First-principles data

Formula & Symmetry & experiment & Functional & Result \\
\hline
Sr3AgBi3 & C2/m, No. 12 & - & r2SCAN+rVV10 & volume 33 Å³ per atom \\
tantalum digermanide (TaGe2) & P4/nmm, No. 129 & - & r²SCAN & resistivity times mean free path along worst axis 56.4 ×10⁻¹⁶ Ω m² \\
C14H7F4NO & P-1 & - & r2SCAN+rVV10 & electrons per atom (filled shells, C 2p) 2.6; band centre from the valence band top (filled shells, C 2p) -5.65 eV; electrons per atom (filled shells, H 1s) 0.7; band centre from the valence band top (filled shells, H 1s) -5.93 eV; electrons per atom (filled shells, O 2p) 4.1; band centre from the valence band top (filled shells, O 2p) -4.82 eV \\
BiCoPaO5 & C2/c, No. 15 & - & HSE06 & calculated least direct gap 2.71 eV; calculated band gap with spin-orbit coupling 2.47 eV \\
Ni2RhPt & I-4m2, No. 119 & - & r²SCAN & mean interband ε2 from 800 to 2500 nm 66 \\
BaBiAs & C2/m, No. 12 & - & r2SCAN+rVV10 & interband ε2 (3 eV) 11; interband ε2 (5 eV) 7.4 \\
NaCl-type caesium iodide & - & CsI (CsCl structure, Pm-3m): transverse speed of sound = 1.267 km/s (polycrystal, derived from elastic constants and density, VRH average); CsI (CsCl type, Pm-3m): longitudinal speed of sound = 2.225 km/s (286 K, Hill average from single-crystal constants, ultrasonic pulse); CsI (Pm-3m): Debye temperature = 101 K (calorimetric, approximate high-temperature limit) & r2SCAN+rVV10 & bulk over shear modulus 2.43; longitudinal sound speed 2.13 km/s; transverse sound speed 1.10 km/s; mean sound speed 1.23 km/s; Debye temperature 95 K; minimum lattice thermal conductivity 0.16 W/(m K) \\
Pd20Sb7 & R-3, No. 148 & - & r²SCAN & calculated band gap with spin-orbit coupling 0.00 eV \\